Calculated properties

Q: What does r2SCAN+rVV10 on r2SCAN geometries give for (001) cleavage through a layer of substitutional N on Si sites in MoSi2 (I4/mmm, tetragonal) (C11b structure with 2.44 N atoms per nm² (equivalently 1 per 4 2D primitive cells), neutral cell, separation between planes 1.33 Å apart, both cleavage faces terminated by Si) (remark: not checked against measurements)?
A: The segregation energy per N atom from the bulk to the relaxed fracture surface (negative for an embrittler) is -2.64 eV, the relative change in relaxed work of separation with respect to the pure crystal is -18.9 % and the energy per unit cross-sectional area to cleave into two relaxed surfaces is 4.44 J/m².